Computed values

crystal & space group & system & functional & electron work function [eV] \\
\hline
ZrInSn2 & P4/mmm & (110) surface, 8.2 Å film & r2SCAN & 4.03 \\
Zr2BN & Cmcm & (001) surface, 12.7 Å film & HISS & 3.18 \\